Computed values

fluorite calcium fluoride, Rh dopant on a Ca site (Rh_Ca) / DD-RSH-CAM / d_NN(Rh–F) at q = -4 2.49 Å / Rh dopant offset from the lattice site at q = -4 1.11 Å / d_NN(Rh–Ca) at q = -5 2.62 Å / Rh dopant offset from the lattice site at q = -5 1.22 Å